Calculations on the reaction GeH4(g) + NH2* → NH(GeH3)* + H2(g) (exchange with a surface group; the two bonds swap partners) at a surface Ga atom on otherwise clean GaN(10-10) (a neighbouring N bears H, 1.32 nm² cell) with RPBE//r2SCAN+rVV10 (remark: not checked against measurements) yield an activation barrier from an intermediate of 0.95 eV, an ETS relative to separated reactants of 0.61 eV and a reverse activation energy from an intermediate of 0.71 eV.
With RPBE on rescaled r2SCAN geometries, we obtain for (100) cleavage through a layer of substitutional Si on Cu sites in Cu (space group Fm-3m) (1 Si per 4 primitive in-plane unit cells (planar density 3.92 × 10¹⁴ cm⁻²), electrically neutral cell, fracture plane between layers initially 1.79 Å apart) (remark: not checked against measurements) a W_sep(with Si) − W_sep(pure) per Si atom for rigid cleavage of -0.12 eV, a rigid-block cohesive strength estimated at the separation of maximum traction in r2SCAN of 18.1 GPa and a relative change in peak traction compared with the pure crystal, estimated at the r2SCAN peak opening of -0.9 %.